Simulation summary

According to r2SCAN, cubic PdPtCuSn (F4̄3m) has a Drude plasma energy ħΩ_p of 7.60 eV, a root mean square (RMS) electron velocity on the Fermi surface of 9.64 ×10⁵ m/s and a bulk resistivity × electron mean free path of 8.24 ×10⁻¹⁶ Ω m².
At the r2SCAN level, orthorhombic Hf₃CuZn₃ (Imm2) shows a Drude plasma energy ħΩ_p of 3.78 eV, a root mean square (RMS) electron velocity on the Fermi surface of 3.51 ×10⁵ m/s, a bulk resistivity × electron mean free path of 12.7 ×10⁻¹⁶ Ω m², a minimum plasma energy ħω_p of 2.62 eV, a maximum Drude plasma frequency of 4.66 eV and a ρ_0λ along the best axis of 8.62 ×10⁻¹⁶ Ω m².
According to r2SCAN, hexagonal Sc₃Zr₃MnTe₂ (P6̄2m) has a Drude plasma energy ħΩ_p of 1.70 eV, a root mean square (RMS) electron velocity on the Fermi surface of 1.95 ×10⁵ m/s, a bulk resistivity × electron mean free path of 40.1 ×10⁻¹⁶ Ω m², a minimum plasma energy ħω_p of 0.81 eV, a maximum Drude plasma frequency of 2.72 eV and a ρ_0λ along the best axis of 17.6 ×10⁻¹⁶ Ω m².
According to r2SCAN+rVV10, Ni2CoTe3 (P21/m) has a Drude plasma energy ħΩ_p of 2.71 eV, a root mean square (RMS) electron velocity on the Fermi surface of 3.46 ×10⁵ m/s, a bulk resistivity × electron mean free path of 24.6 ×10⁻¹⁶ Ω m², a minimum plasma energy ħω_p of 1.95 eV, a maximum Drude plasma frequency of 3.58 eV and a ρ_0λ along the best axis of 14.7 ×10⁻¹⁶ Ω m².
At the r2SCAN level, Pa2ScB6C3 (P6/mmm) shows a Drude plasma energy ħΩ_p of 3.40 eV, a root mean square (RMS) electron velocity on the Fermi surface of 3.10 ×10⁵ m/s, a bulk resistivity × electron mean free path of 14.9 ×10⁻¹⁶ Ω m², a minimum plasma energy ħω_p of 3.17 eV, a maximum Drude plasma frequency of 3.84 eV and a ρ_0λ along the best axis of 11.7 ×10⁻¹⁶ Ω m².
At the r2SCAN level, Sc2Ni4Zn3 (Cmce) shows a Drude plasma energy ħΩ_p of 2.91 eV, a root mean square (RMS) electron velocity on the Fermi surface of 2.95 ×10⁵ m/s, a bulk resistivity × electron mean free path of 18.7 ×10⁻¹⁶ Ω m², a minimum plasma energy ħω_p of 2.12 eV, a maximum Drude plasma frequency of 3.43 eV and a ρ_0λ along the best axis of 14.2 ×10⁻¹⁶ Ω m².
At the r2SCAN level, tetragonal Sr₂Cu₄BiAs₃ (P4̄m2) shows a Drude plasma energy ħΩ_p of 4.39 eV, a root mean square (RMS) electron velocity on the Fermi surface of 7.61 ×10⁵ m/s, a bulk resistivity × electron mean free path of 20.9 ×10⁻¹⁶ Ω m², a minimum plasma energy ħω_p of 1.43 eV, a maximum Drude plasma frequency of 5.28 eV and a ρ_0λ along the best axis of 14.7 ×10⁻¹⁶ Ω m².
At the r2SCAN level, orthorhombic Sc₃Cu₄Ge₄ (Immm) shows a Drude plasma energy ħΩ_p of 3.14 eV, a root mean square (RMS) electron velocity on the Fermi surface of 5.58 ×10⁵ m/s, a bulk resistivity × electron mean free path of 29.8 ×10⁻¹⁶ Ω m², a minimum plasma energy ħω_p of 2.36 eV, a maximum Drude plasma frequency of 3.80 eV and a ρ_0λ along the best axis of 22.8 ×10⁻¹⁶ Ω m².
At the r2SCAN level, orthorhombic ZrVCo (Imma) shows a Drude plasma energy ħΩ_p of 3.54 eV, a root mean square (RMS) electron velocity on the Fermi surface of 2.85 ×10⁵ m/s, a bulk resistivity × electron mean free path of 12.0 ×10⁻¹⁶ Ω m², a minimum plasma energy ħω_p of 3.45 eV, a maximum Drude plasma frequency of 3.63 eV and a ρ_0λ along the best axis of 10.9 ×10⁻¹⁶ Ω m².
At the r2SCAN level, triclinic CePt₅Sb (P1̄) shows a Drude plasma energy ħΩ_p of 1.42 eV, a root mean square (RMS) electron velocity on the Fermi surface of 1.63 ×10⁵ m/s, a bulk resistivity × electron mean free path of 44.8 ×10⁻¹⁶ Ω m², a minimum plasma energy ħω_p of 1.25 eV, a maximum Drude plasma frequency of 1.57 eV and a ρ_0λ along the best axis of 37.5 ×10⁻¹⁶ Ω m².
According to r2SCAN, orthorhombic TmPtGe₂ (Immm) has a Drude plasma energy ħΩ_p of 3.40 eV, a root mean square (RMS) electron velocity on the Fermi surface of 5.64 ×10⁵ m/s, a bulk resistivity × electron mean free path of 26.3 ×10⁻¹⁶ Ω m², a minimum plasma energy ħω_p of 2.34 eV, a maximum Drude plasma frequency of 4.26 eV and a ρ_0λ along the best axis of 18.3 ×10⁻¹⁶ Ω m².
According to r2SCAN+rVV10, orthorhombic Sc₄SbTe₃ (Cmmm) has a Drude plasma energy ħΩ_p of 3.87 eV, a root mean square (RMS) electron velocity on the Fermi surface of 4.88 ×10⁵ m/s, a bulk resistivity × electron mean free path of 17.1 ×10⁻¹⁶ Ω m², a minimum plasma energy ħω_p of 3.67 eV, a maximum Drude plasma frequency of 4.06 eV and a ρ_0λ along the best axis of 15.8 ×10⁻¹⁶ Ω m².
At the r2SCAN level, hexagonal ScCo₆Si₆ (P6/mmm) shows a Drude plasma energy ħΩ_p of 3.71 eV, a root mean square (RMS) electron velocity on the Fermi surface of 4.68 ×10⁵ m/s, a bulk resistivity × electron mean free path of 17.7 ×10⁻¹⁶ Ω m², a minimum plasma energy ħω_p of 2.03 eV, a maximum Drude plasma frequency of 5.74 eV and a ρ_0λ along the best axis of 7.61 ×10⁻¹⁶ Ω m².
According to r2SCAN, cubic FeRuIrSi (F4̄3m) has a Drude plasma energy ħΩ_p of 4.15 eV, a root mean square (RMS) electron velocity on the Fermi surface of 3.87 ×10⁵ m/s, a bulk resistivity × electron mean free path of 16.7 ×10⁻¹⁶ Ω m² and a transport spin polarisation of 66 %.
According to r2SCAN, monoclinic Zr₂Pd₃Zn₂ (C2/m) has a Drude plasma energy ħΩ_p of 3.55 eV, a root mean square (RMS) electron velocity on the Fermi surface of 3.78 ×10⁵ m/s, a bulk resistivity × electron mean free path of 16.0 ×10⁻¹⁶ Ω m², a minimum plasma energy ħω_p of 3.19 eV, a maximum Drude plasma frequency of 3.77 eV and a ρ_0λ along the best axis of 13.9 ×10⁻¹⁶ Ω m².
According to r2SCAN, cubic ZrIrSn (F4̄3m) has a Drude plasma energy ħΩ_p of 3.82 eV, a root mean square (RMS) electron velocity on the Fermi surface of 2.75 ×10⁵ m/s and a bulk resistivity × electron mean free path of 10.0 ×10⁻¹⁶ Ω m².